First-principles data

Cu2O in Pn-3m, Cl on O's site next to interstitial H, charge -2, atom: Cl with 5 Cu at 2.24 to 2.67 Å and 1 O at 2.82 Å, part of the defect by r2SCAN ΔSCF (remark: such values missed their lab check, which had only other elements) → Cl 2p XPS chemical shift vs. Cl on the O site (q = +1) -4.51 eV, Cl 2p initial-state CLS vs. Cl_O (q = +1) -4.49 eV, final-state screening term in ΔE_B(Cl 2p) relative to Cl_O(q = +1) -0.02 eV